First-principles data

| Compound | System | Functional | Remark | Result |
|---|---|---|---|---|
| TiCl4 adsorbate on the aluminum-terminated (110) face of Al3Ti already covered by 17.1 additional aluminum atoms per square nanometer | supercell area of 1.4 nm² | RPBE//rev-vdW-DF2 | the same calculation in rev-vdW-DF2 missed its lab check on clean surfaces; includes a transfer of charge that depends on the cell, and is probably overstated | surface binding energy of the adsorbate, Eb (negative if bound) 0.16 eV |
| MoBr4 on CO/Mo(110) at a precoverage of 10.7 CO/nm² | supercell area of 1.12 nm² | optB88-vdW//rev-vdW-DF2 | the same calculation in rev-vdW-DF2 missed its lab check on clean surfaces; it may split as it lands; a ligand has nearly left the adsorbed molecule | surface binding energy of the adsorbate, Eb (negative if bound) -1.80 eV |
| pyridine adsorbed on GaN(0001), with three F for every four top Ga atoms | adsorbed as the whole molecule, 0.95 per square nanometre | RPBE-D3//r2SCAN+rVV10 | not checked against measurements; the slab has an unscreened polarization field; a bond of the surface opens | adsorption energy, negative when adsorption is favourable -1.87 eV |
| HCl/RuAl(110) with mixed Al/Ru termination | - | optB88-vdW//rev-vdW-DF2 | the same calculation in rev-vdW-DF2 missed its lab check | surface binding energy of the adsorbate, Eb (negative if bound) -0.42 eV |
| Hf(NMe2)4 adsorbed on AlN(0001), with three F for every four top Al atoms | adsorbed as the whole molecule, 1.00 per square nanometre | ωB97M-V//r2SCAN+rVV10 | not checked against measurements; partly dissociated, with a bond stretched by over 18%; the slab has an unscreened polarization field; a bond of the surface opens | adsorption energy, negative when adsorption is favourable -5.38 eV |
| SiH(CH3)3 adsorbed on Ir(111) with an Cl precoverage of 7.8 nm⁻² | supercell area of 1.03 nm² | r2SCAN+rVV10//rev-vdW-DF2 | the same calculation in rev-vdW-DF2 missed its lab check on clean surfaces; the search may have missed a lower arrangement of the layer | surface binding energy of the adsorbate, Eb (negative if bound) -0.36 eV |
| NH3 on PF3/Ru(0001) at a precoverage of 2.9 PF3/nm² | supercell area of 1.02 nm² | rev-vdW-DF2 | this method missed its lab check on clean surfaces | surface binding energy of the adsorbate, Eb (negative if bound) -1.37 eV; adsorption energy penalty vs. the clean surface (positive = weaker binding) -0.18 eV |
| Al(CH3)3 adsorbed on Al/Cu-terminated η2-CuAl(001) (axes b < c < a) | - | RPBE//rev-vdW-DF2 | the same calculation in rev-vdW-DF2 missed its lab check | surface binding energy of the adsorbate, Eb (negative if bound) -0.37 eV; ΔEf (vs. Al(s), CH4(g), H2(g)) 1.74 eV |
| TaCl5 adsorbed on the clean p(2×2) Si0.5Ge0.5(100) surface with buckled dimers | adsorbed as the whole molecule, 0.82 per square nanometre | RPBE-D3//r2SCAN+rVV10 | the same calculation in r2SCAN+rVV10 missed its lab check; partly dissociated, with a bond stretched by over 18%; one random arrangement of the alloy | adsorption energy, negative when adsorption is favourable -1.64 eV |
| C2H2 adsorbate on the silicon-terminated (110) face of Mo3Si already covered by 17.7 additional silicon atoms per square nanometer | supercell area of 1.35 nm² | RPBE//rev-vdW-DF2 | the same calculation in rev-vdW-DF2 missed its lab check on clean surfaces; the search may have missed a lower arrangement of the layer | surface binding energy of the adsorbate, Eb (negative if bound) -1.89 eV; adsorption energy penalty vs. the clean surface (positive = weaker binding) -0.24 eV |
| EtOH adsorbed on fluorinated monoclinic ZrO2(001), with 7.5 bridging F per nm² | coverage 0.93 per nm², intact | rev-vdW-DF2//r2SCAN+rVV10 | not checked against measurements | adsorption energy, negative when adsorption is favourable -1.31 eV |
| CH3 adsorbed on Al-terminated γ-TiAl(110) precovered with 17.5 Al per nm² | supercell area of 1.37 nm² | optB88-vdW//rev-vdW-DF2 | the same calculation in rev-vdW-DF2 missed its lab check on clean surfaces | surface binding energy of the adsorbate, Eb (negative if bound) -2.17 eV; adsorption energy penalty vs. the clean surface (positive = weaker binding) -0.29 eV |
| CH3 on MeCp-covered Rh(111) (MeCp coverage 1.9 nm⁻²) | supercell area of 1.57 nm² | rev-vdW-DF2 | this method missed its lab check on clean surfaces | surface binding energy of the adsorbate, Eb (negative if bound) -1.99 eV |
| SiH2Cl2 on the Si-terminated CoSi2(111) surface with a precoverage of 3.4 EtCp per nm² | supercell area of 1.49 nm² | optB88-vdW//rev-vdW-DF2 | the same calculation in rev-vdW-DF2 missed its lab check on clean surfaces; the layer has a lower arrangement that the search missed | surface binding energy of the adsorbate, Eb (negative if bound) -0.54 eV |
| O3 adsorbed on bare amorphous HfO2 | coverage 0.84 per nm², intact | RPBE-D3//r2SCAN+rVV10 | not checked against measurements; one small patch, and a learned potential made the glass | adsorption energy, negative when adsorption is favourable -0.85 eV |
| SiH3Cl adsorbed on Si-terminated tetragonal WSi2(112) precovered with 12.9 O per nm² | 1.24 nm² cell | rev-vdW-DF2 | this method missed its lab check on clean surfaces; the surface itself rearranges; it may split as it lands; may include a further rebuilding of the surface | surface binding energy of the adsorbate, Eb (negative if bound) -0.49 eV |
| CoCp2 adsorbed on W(110), with half a layer of O in threefold hollows (2×1) | adsorbed as the whole molecule, 0.88 per square nanometre | vdW-DF2 | not checked against measurements | adsorption energy, negative when adsorption is favourable -1.06 eV |
| CO2/CoAl(110) adsorption system (Al/Co-terminated, 6.6 CO/nm² preadsorbed) | supercell area of 0.91 nm² | RPBE//rev-vdW-DF2 | the same calculation in rev-vdW-DF2 missed its lab check on clean surfaces; the layer rearranges into a higher form than its reference, and a lower one may exist | surface binding energy of the adsorbate, Eb (negative if bound) 0.47 eV; adsorption energy penalty vs. the clean surface (positive = weaker binding) 0.46 eV |
| SiH2I2 on the clean rutile TiO2(110) surface | adsorbed as the whole molecule, 0.87 per square nanometre | r2SCAN+rVV10 in VASP | not checked against measurements; depends on the slab's thickness; at best metastable, as a reacted form is lower in r2SCAN+rVV10 | adsorption energy, negative when adsorption is favourable -0.89 eV |
| GaEt3 adsorbed on Ge(100)-(2×1), with one OH and one H on each dimer, and every OH on the same side of the row | adsorbed as the whole molecule, 0.78 per square nanometre | ωB97M-V//r2SCAN+rVV10 | not checked against measurements; at best metastable, as a reacted form is lower in r2SCAN+rVV10 | adsorption energy, negative when adsorption is favourable -1.23 eV |
| CH3 on Al/Rh-terminated RhAl(110) with 9.9 preadsorbed Al atoms/nm² | supercell area of 1.01 nm² | r2SCAN+rVV10//rev-vdW-DF2 | the same calculation in rev-vdW-DF2 missed its lab check on clean surfaces | surface binding energy of the adsorbate, Eb (negative if bound) -2.76 eV; adsorption energy penalty vs. the clean surface (positive = weaker binding) -0.85 eV |
| NF3/In0.5Ga0.5As(110), clean surface | adsorbed as the whole molecule, 0.69 per square nanometre | ωB97M-V//r2SCAN+rVV10 | the same calculation in r2SCAN+rVV10 missed its lab check; the alloy is an ordered stand-in; at best metastable, as a reacted form is lower in r2SCAN+rVV10 | adsorption energy, negative when adsorption is favourable -0.27 eV |
| ruthenocene on a clean platinum (111) surface | adsorbed as the whole molecule, 0.94 per square nanometre | rev-vdW-DF2 | the same calculation in r2SCAN+rVV10 missed its lab check; partly dissociated, with a bond stretched by over 18% | adsorption energy, negative when adsorption is favourable -1.84 eV |
| Cu(Me-amd) adsorbed on Al-terminated θ-CuAl2(001) precovered with 6.8 CH3 per nm² | 1.46 nm² cell, Me-amd: N,N'-dimethylacetamidinate | rev-vdW-DF2 | this method missed its lab check on clean surfaces; the surface itself rearranges; the layer rearranges into a higher form than its reference, and a lower one may exist | surface binding energy of the adsorbate, Eb (negative if bound) -3.50 eV |